Computed values

| Compound | Symmetry | System | Functional | Result |
|---|---|---|---|---|
| trigonal silica (SiO₂) | P3₁21 | α-quartz structure, in compression along [2-1-10], other stresses relaxed | RPBE | σ_true (compression positive) at compressive strain ε = 12% 10.3 GPa; σ_true (compression positive) at compressive strain ε = 14% 12.0 GPa; σ_true (compression positive) at compressive strain ε = 16% 13.5 GPa; σ_true (compression positive) at compressive strain ε = 18% 14.6 GPa; σ_true (compression positive) at compressive strain ε = 20% 14.8 GPa; σ_true (compression positive) at compressive strain ε = 21% 14.6 GPa |
| Cu | Fm-3m | in compression along [111], other stresses relaxed | DFT (PBEsol) | σ_true (compression positive) at compressive strain ε = 12% 27.5 GPa |